La2ZnSn (Fm-3m, cubic)
functional: r2SCAN
absorption of a small sphere in water (400 to 700 nm): 16 μm²/μm³
absorption of a small sphere in water (700 to 1350 nm): 5.6 μm²/μm³

Y2RhIrGe2 (Pmc21, orthorhombic)
functional: r2SCAN
absorption of a small sphere in water (400 to 700 nm): 14 μm²/μm³
absorption of a small sphere in water (700 to 1350 nm): 6.1 μm²/μm³

Y6SbAs3P2 (C2/m)
functional: r2SCAN
absorption of a small sphere in water (400 to 700 nm): 12 μm²/μm³
absorption of a small sphere in water (700 to 1350 nm): 4.2 μm²/μm³

YCu2Al (Fm-3m, cubic)
functional: r2SCAN
absorption of a small sphere in water (400 to 700 nm): 18 μm²/μm³
absorption of a small sphere in water (700 to 1350 nm): 6.7 μm²/μm³

Sr8Rh3Ag2 (Cmmm, orthorhombic)
functional: r2SCAN
absorption of a small sphere in water (400 to 700 nm): 39 μm²/μm³
absorption of a small sphere in water (700 to 1350 nm): 6.4 μm²/μm³

Ag3GaAl2 (Pmmn)
functional: r2SCAN
absorption of a small sphere in water (400 to 700 nm): 8.2 μm²/μm³
absorption of a small sphere in water (700 to 1350 nm): 3.1 μm²/μm³

Mg2In2Sn (C2/c, monoclinic)
functional: r2SCAN
absorption of a small sphere in water (400 to 700 nm): 12 μm²/μm³
absorption of a small sphere in water (700 to 1350 nm): 1.9 μm²/μm³

VSiAs (P4/nmm, tetragonal)
functional: r2SCAN
absorption of a small sphere in water (400 to 700 nm): 6.4 μm²/μm³
absorption of a small sphere in water (700 to 1350 nm): 2.6 μm²/μm³

Ni2ZnP (Pnma, orthorhombic)
functional: r2SCAN
absorption of a small sphere in water (400 to 700 nm): 15 μm²/μm³
absorption of a small sphere in water (700 to 1350 nm): 6.3 μm²/μm³

HoSnGe (Cmcm, orthorhombic)
functional: r2SCAN
absorption of a small sphere in water (400 to 700 nm): 15 μm²/μm³
absorption of a small sphere in water (700 to 1350 nm): 5.5 μm²/μm³

HfRh2Sn2 (Pmmn, orthorhombic)
functional: r2SCAN
absorption of a small sphere in water (400 to 700 nm): 13 μm²/μm³
absorption of a small sphere in water (700 to 1350 nm): 6.1 μm²/μm³

Ti6Ir5Zn (C2/m)
functional: r2SCAN
absorption of a small sphere in water (400 to 700 nm): 9.6 μm²/μm³
absorption of a small sphere in water (700 to 1350 nm): 3.0 μm²/μm³

ZrAu2Al2 (P4/nmm, tetragonal)
functional: r2SCAN
absorption of a small sphere in water (400 to 700 nm): 13 μm²/μm³
absorption of a small sphere in water (700 to 1350 nm): 7.0 μm²/μm³

Zr6AgBi (Fmmm, orthorhombic)
functional: r2SCAN
absorption of a small sphere in water (400 to 700 nm): 14 μm²/μm³
absorption of a small sphere in water (700 to 1350 nm): 5.2 μm²/μm³

Ca4TlPbN2 (Amm2, orthorhombic)
functional: r2SCAN
absorption of a small sphere in water (400 to 700 nm): 24 μm²/μm³
absorption of a small sphere in water (700 to 1350 nm): 3.6 μm²/μm³

Ti2AsN (R3m, rhombohedral)
functional: r2SCAN
absorption of a small sphere in water (400 to 700 nm): 14 μm²/μm³
absorption of a small sphere in water (700 to 1350 nm): 4.8 μm²/μm³

Sc5Ir6Al (Immm, orthorhombic)
functional: r2SCAN
absorption of a small sphere in water (400 to 700 nm): 21 μm²/μm³
absorption of a small sphere in water (700 to 1350 nm): 3.9 μm²/μm³

La2Rh4IrB4 (Fmmm, orthorhombic)
functional: r2SCAN
absorption of a small sphere in water (400 to 700 nm): 14 μm²/μm³
absorption of a small sphere in water (700 to 1350 nm): 4.2 μm²/μm³

Sc5HfNi6 (Immm)
functional: r2SCAN
absorption of a small sphere in water (400 to 700 nm): 19 μm²/μm³
absorption of a small sphere in water (700 to 1350 nm): 9.9 μm²/μm³

LaMgCu2Ge2 (P-3m1, trigonal)
functional: r2SCAN
absorption of a small sphere in water (400 to 700 nm): 15 μm²/μm³
absorption of a small sphere in water (700 to 1350 nm): 8.0 μm²/μm³

YZr8 (I4/mmm, tetragonal)
functional: r2SCAN
absorption of a small sphere in water (400 to 700 nm): 16 μm²/μm³
absorption of a small sphere in water (700 to 1350 nm): 4.9 μm²/μm³

TiPt3Al2 (P-3m1, trigonal)
functional: r2SCAN
absorption of a small sphere in water (400 to 700 nm): 20 μm²/μm³
absorption of a small sphere in water (700 to 1350 nm): 5.8 μm²/μm³

FeNi5 (Cmmm, orthorhombic)
functional: r2SCAN
absorption of a small sphere in water (400 to 700 nm): 12 μm²/μm³
absorption of a small sphere in water (700 to 1350 nm): 3.8 μm²/μm³

ScMgRhGa (F-43m, cubic)
functional: r2SCAN
absorption of a small sphere in water (400 to 700 nm): 23 μm²/μm³
absorption of a small sphere in water (700 to 1350 nm): 5.3 μm²/μm³